Task: estimate the PBEsol result for C15 Ir2Sr.
Answer: lowest optical phonon frequency at Γ (imaginary shown as negative) 28.41 cm-1

Q: What does PBE+D4 give for hexagonal AuLi2P [No. 194] (biaxial ε∥ = +2.4%, (0001) plane)?
A: The lowest optical phonon frequency at Γ (imaginary shown as negative) is 28.06 cm-1.

Q: What does r2SCAN give for orthorhombic MgCaSi [No. 62] (+2.4% axial strain in the [001] direction)?
A: The lowest optical phonon frequency at Γ (imaginary shown as negative) is 126.6 cm-1.

Task: estimate the PBE result for PbHfMoO6 [F-43m] (on the lattice of BaHfMoO6).
Answer: lowest optical phonon frequency at Γ (imaginary shown as negative) -102.5 cm-1 and ε∞ (isotropic average) 7.192

Q: What does PET-OMat-S (machine-learned potential) give for TaNb5N6 [Pmm2]?
A: The lowest optical phonon frequency at Γ (imaginary shown as negative) is 143.4 cm-1.

Task: estimate the EAM (force field) result for trigonal AlCuAg [No. 156] (P = 3 GPa).
Answer: lowest optical phonon frequency at Γ (imaginary shown as negative) 80.50 cm-1

Task: estimate the GFN1-xTB (tight binding) result for a sheet of MoWSe4 (uniaxially strained in-plane by -0.75%, normal to a shortest lattice vector).
Answer: lowest optical phonon frequency at Γ (imaginary shown as negative) 88.42 cm-1

Q: What does MACE-MPA-0 (machine-learned potential) give for tetragonal Ag2PbO2 [No. 141]?
A: The lowest optical phonon frequency at Γ (imaginary shown as negative) is -188.7 cm-1.